With r2SCAN, we obtain for an In atom (bonded to 6 O; to 5 O without the defect; 1.95 Å from the defect) at an O vacancy (charge +2; the missing O was bonded to 2 In and 2 Zn; nearest metals In at 2.0 Å, Zn at 2.3 Å, Zn at 2.3 Å, In at 3.0 Å and Zn at 3.4 Å) in amorphous oxide with a metal composition of In:Ga:Zn = 3:1:1 (remark: not checked against measurements; a learned potential made the glass; includes a lasting rearrangement of the glass; without the cell's charged background, about 0.2 eV higher per unit of positive charge; with the core hole its sign may differ) an initial-state In 1s binding-energy shift (relative to its element's mean in the defect-free film) of 0.00 eV and an initial-state In 1s binding-energy shift (relative to the same atom without the defect) of 0.18 eV.
Calculations on a free-standing (001) film of 6 cation layers cut from polar orthorhombic (Pca21) HfO2 (polar axis c, at -3% biaxial strain, bare, faces named by its polarization as cut) with r²SCAN+rVV10 (remark: not checked against measurements; the film left that phase as it relaxed, and what it became depends on the search) yield a spacing between cation layers 1 and 2 (counted from the polarization's positive face) of 2.671 Å, a spacing between cation layers 2 and 3 (counted from the polarization's positive face) of 2.637 Å, a spacing between cation layers 3 and 4 (counted from the polarization's positive face) of 2.632 Å, a spacing between cation layers 4 and 5 (counted from the polarization's positive face) of 2.651 Å and a spacing between cation layers 5 and 6 (counted from the polarization's positive face) of 2.680 Å.
With B2GP-PLYP-D3(BJ)//ωB97X-D3(BJ), we obtain for dissociative electron ionisation of an isolated TaCl4(NSi2H6) molecule into TaCl3(NSi2H6)⁺, atomic chlorine and 2 outgoing electrons (remark: not checked against measurements) a thermochemical threshold energy at 0 K of 10.26 eV.
Calculations on gaseous Ru(CO)2(NH3)⁺ (doublet, cation of: amminedicarbonylruthenium) with ωB97X-D3(BJ) yield a highest Hirshfeld spin population on one carbonyl ligand of 0.01 and a Hirshfeld spin population on the ammine ligand of 0.01.
With rev-vdW-DF2, we obtain for the W2 cluster on a (101)-oriented α-cristobalite SiO2 substrate with an areal density of 4.9 Si-CH3/nm² (lowest total energy among the structures sampled, no cluster-surface reaction) (remark: the same calculation in r2SCAN+rVV10 missed its lab check) an energy per atom relative to the bulk metal of 5.82 eV and a binding energy per atom against free atoms (positive if bound) of 2.91 eV.
With r²SCAN+rVV10, we obtain for the reaction Al(NMe2)2* + F* → Al vacancy + AlF(NMe2)2(g) at a top Al atom (originally bonded to 5 F) on amorphous AlF3 (1.39 nm² cell) (remark: not checked against measurements; one site of one small amorphous model) a desorption energy of the etch product of 4.73 eV.
Calculations on W at the Σ5 symmetric tilt grain boundary with [001] tilt axis and (210) GB plane in bcc Mo (one solute per 0.89 nm² of boundary area) with r2SCAN (remark: only its sign was checked against measurements) yield a Rice-Wang change in the work of separation per solute atom (negative if embrittling) (solute at its most stable site on either fracture surface) of 0.01 eV and a change in the work of separation per area (solute at its most stable site on either fracture surface) of 0.00 J/m².
With r²SCAN molecular dynamics, we obtain for one impact of a neutral 48 eV Ar atom on (0001) face of graphite (incident along the normal, on a line that passes 0.08 Å from C at the top and 1.36 Å from C at the top, slab at 0 K) (remark: not checked against measurements; one trajectory, not a mean) a number of the slab's bonds left broken of 0.00.
Calculations on gaseous GeH2(CO) (name: carbonyldihydridogermanium) with binary-encounter-Bethe (BEB) theory on Hartree-Fock orbitals with an ωB97M-V threshold (remark: not checked against measurements) yield a total electron-impact ionization cross section at 70 eV of 7.07 Å², a total electron-impact ionization cross section at 100 eV of 6.71 Å², a total electron-impact ionization cross section at 200 eV of 5.18 Å², a total electron-impact ionization cross section at 500 eV of 3.00 Å² and a total electron-impact ionization cross section at 1000 eV of 1.81 Å².
With HSE06-D3//r²SCAN+rVV10, we obtain for H2O on an isolated monolayer of MoSe2 (intact molecule, surface coverage 0.66 nm^-2) (remark: not checked against measurements) an adsorption energy (negative if bound) of -0.17 eV.
With r²SCAN+rVV10, we obtain for the etch step (*Si)2SiF2 + HF(g) + HF(g) → (*Si)SiF3 + *SiH + HF(g) (HF breaking the Si-Si back bond, with a second HF as the proton's relay; once the site has reacted with 1 HF) on Si(111) with every top Si atom bearing a single H (A = 1.15 nm² per surface cell) (remark: not checked against measurements) a co-adsorption energy of both molecules before reaction (negative if bound) of -0.75 eV, a reaction energy (from the separated reactants to the separated products) of -1.24 eV, a reaction energy (from the separated reactants to the adsorbed products, before desorption) of -1.49 eV and a desorption energy of the gaseous product of 0.25 eV.
Calculations on trisilylamine adsorbed on Ru(0001), with a full layer of H in fcc hollows (intact molecule, surface coverage 0.99 nm^-2) with r²SCAN+rVV10 yield a net Bader charge on the adsorbate of -0.01 e and a work function change on adsorption of -0.09 eV.
Calculations on m-phase Hf0.5Zr0.5O2 (P21/c) with a carbon content of 6.25% of all cations (zero external stress, random alloy modelled by one Hf15Zr15C2O64 SQS) with r2SCAN yield a mean static permittivity (at fixed strain) of 17.7, a lowest principal static permittivity (at fixed strain) of 15.5, a middle principal static permittivity (at fixed strain) of 18.4 and a highest principal static permittivity (at fixed strain) of 19.1.
With ωB97X-D3(BJ), we obtain for gaseous ZnF(NH2)⁻ (doublet, anion of: amidofluorozinc) a zero-point energy of 0.686 eV, a lowest harmonic wavenumber of 120 cm-1 and a highest harmonic wavenumber of 3592 cm-1.
With HSE06 on r²SCAN geometries, we obtain for substitutional Cr on the Ga site at the As-core 90° Shockley partial in gallium arsenide (GaAs) (#216) (Burgers vector 1/6⟨112⟩, line along ⟨110⟩, glide plane (111), core structure: glide set, with the double-period reconstruction, one defect per 16.0 Å of line) (remark: the same calculation in r2SCAN missed its lab check in Si; includes the potential of a charged line, which depends on the cell) a binding energy to the dislocation (positive if they attract, Fermi level 0.25 eV above the valence band) of 0.94 eV and a binding energy to the dislocation (positive if they attract, Fermi level 1.11 eV above the valence band) of 1.45 eV.
With harmonic transition-state theory on rev-vdW-DF2, we obtain for the surface step SiHCl(ads) → SiCl(ads) + H(ads) on CsCl-structured RuSi(110) with mixed Ru/Si termination (remark: this method missed its lab check on barriers) a log10 of the forward rate constant in s⁻¹ (200 °C) of 10.5, a log10 of the forward rate constant in s⁻¹ (300 °C) of 11.0, a log10 of the forward rate constant in s⁻¹ (400 °C) of 11.3 and a log10 of the backward rate constant in s⁻¹ (300 °C, per site at unit coverages) of 10.5.
With r²SCAN with half a core hole, we obtain for an O atom (neighbours In at 2.07 Å (which has 5 O), Zn at 2.12 Å (4 O), In at 2.21 Å (6 O), In at 2.55 Å (5 O); 2.93 Å from the defect) at an O vacancy (charge +2; the missing O was bonded to 3 In; nearest metals In at 1.9 Å, In at 2.1 Å, In at 2.6 Å, Zn at 2.9 Å and Zn at 3.3 Å) in indium zinc oxide (amorphous, 1 In per 1 Zn) (remark: such values missed their lab check; a learned potential made the glass) a shift of the onset of the O K-edge absorption (relative to the same atom without the defect) of -0.34 eV and a shift of the centroid of the O K-edge absorption (relative to the same atom without the defect) of -0.25 eV.
Calculations on the aqueous conversion of [Ti(C4H3O5)(OH)(H2O)2] (octahedral, singlet, ligand bound by 1 alcohol O and 2 carboxyl O) to [Ti(C4H5O5)(OH)3] (octahedral, singlet, ligand bound by 1 alcohol OH and 2 carboxyl O, protonated at carboxyl O and coordinated alcohol O) (balanced by liquid water; ligand, in any protonation state: L-malate) with ωB97M-V/SMD//B3LYP-D4 with 12 explicit outer waters and a learned potential's vibrations (remark: not checked against measurements; unsure by about 10 kJ/mol) yield a standard Gibbs energy change at 25 °C of 11.0 kJ/mol.
With transition-state theory on r²SCAN+rVV10, we obtain for the reaction HfCp(NMe2)3 → C11H22HfN3* + H* (by C-H scission; HfCp(NMe2)3 = (cyclopentadienyl)tris(dimethylamido)hafnium) at a full inhibitor layer of 2,2,6,6-tetramethyl-3,5-heptanedione (enol) (bound by Hthd → C11H19O2* + ½ H2; 1.3 per nm²) on bare Cu(111) (1.48 nm² cell, gas at 10 Pa) (remark: not checked against measurements; a product has no bond to the surface, and might desorb; the inhibitors move aside, over an unknown barrier; with estimated vibrations) a log10 of the reverse rate constant in s⁻¹ (250 °C) of 12.7.
Calculations on a neutral Mn atom interacting with a neutral Tc atom in vacuum (lowest electronic state found, relative to the separated-atom limit) with scalar-relativistic ωB97M-V (remark: not checked against measurements) yield an interaction energy (0.25 Å apart) of 10926.9 eV, an interaction energy (0.3 Å apart) of 7118.6 eV, an interaction energy (0.35 Å apart) of 4754.8 eV, an interaction energy (0.4 Å apart) of 3315.1 eV, an interaction energy (0.45 Å apart) of 2373.5 eV and an interaction energy (0.5 Å apart) of 1737.7 eV.
With HSE06 on r²SCAN geometries, we obtain for an O atom (bonded to 1 In, 1 Ga and 2 Zn; 3.13 Å from the defect) at an O vacancy holding two H (charge +2; as one H on metal and a hydroxyl; the missing O was bonded to 1 In, 1 Ga and 1 Zn; nearest metals Ga at 1.8 Å, In at 2.4 Å, Zn at 2.5 Å, Zn at 3.0 Å and Ga at 3.6 Å) in amorphous InGaZnO4 (remark: such values missed their lab check; a learned potential made the glass) a quadrupole coupling C_Q of ¹⁷O of 3.77 MHz.
Calculations on the Mg interstitial in 3R-indium monoselenide with HSE06 (remark: a lower state may be missing; a further charge may be stable; this method missed its lab check) yield a highest stable charge of 2 e and a lowest stable charge of 0.00 e.
Calculations on Si2H6 adsorbed on Si-terminated MnP-type RhSi(011) (axes b < a < c) with r²SCAN+rVV10//rev-vdW-DF2 (remark: the same calculation in rev-vdW-DF2 missed its lab check on binding energies; some starts fell apart, so it may be short-lived) yield a harmonic free energy of adsorption at 10 Pa (200 °C) of 0.20 eV, a harmonic free energy of adsorption at 10 Pa (300 °C) of 0.46 eV and a harmonic free energy of adsorption at 10 Pa (400 °C) of 0.73 eV.
Calculations on the reaction H2O* + O* → 2 OH* on Si-terminated tetragonal MoSi2(112) with RPBE//rev-vdW-DF2 (remark: not checked against measurements) yield a reaction energy (each species adsorbed separately) of -1.58 eV.